| Crystal | Symmetry | Theory | Result |
|---|---|---|---|
| SrUB2O6 | #148 | r²SCAN+U | VB1–VB2 splitting in the spin channel of the VBM 0.11 eV; ΔE to VB top of opposite spin 2.04 eV |
| PuNaGe2Br8 | #10 | r²SCAN+rVV10 | VB1–VB2 splitting in the spin channel of the VBM 0.03 eV; ΔE to VB top of opposite spin 0.63 eV |
| AgGdSe2 | #109 | r²SCAN+rVV10 | VB1–VB2 splitting in the spin channel of the VBM 0.00 eV |
| IrRbTeO6 | #149 | DFT-r2SCAN | VB1–VB2 splitting in the spin channel of the VBM 0.30 eV |
| GdPbLiSe3 | #12 | r²SCAN+rVV10 | VB1–VB2 splitting in the spin channel of the VBM 0.01 eV |
| PdSnF6 | R-3 | DFT-r2SCAN | VB1–VB2 splitting in the spin channel of the VBM 0.00 eV |
| CoZn2Br6 | #72 | r²SCAN+U+rVV10 | VB1–VB2 splitting in the spin channel of the VBM 0.00 eV |
| K2AcNpTe4 | P2/m | r²SCAN+rVV10 | VB1–VB2 splitting in the spin channel of the VBM 0.21 eV |